Computed values

DFT-PBE predicts that PbHfS3 (Pnma) (-1.5% uniaxial strain along [010], other dimensions held) has an energy relative to the unstrained cell of 1.843 meV/atom and a uniaxial stress, positive in tension of -1.526 GPa. DFT (r2SCAN) gives Na2TaNbO6 (R3) (+2% biaxial strain in the (0001) plane, other dimensions held) a mean distance to the nearest neighbour of 2.030 Å, a shortest distance from Na to its first shell of neighbours of 2.493 Å and a longest distance from Na to its first shell of neighbours of 2.578 Å. MACE-MPA-0 (machine-learned potential) gives Al1 Mg1 O4 Sc1 (R3m, rhombohedral) (under biaxial strain of +1.5% in the (0001) plane) an energy relative to the unstrained cell of 4.532 meV/atom and a mean in-plane stress, positive in tension of 4.232 GPa. HSE06@PBE predicts that Mg1 S1 Se1 Zn1 (P3m1, trigonal) (under biaxial strain of -1.5% in the (0001) plane) has a calculated smallest direct gap of 2.616 eV.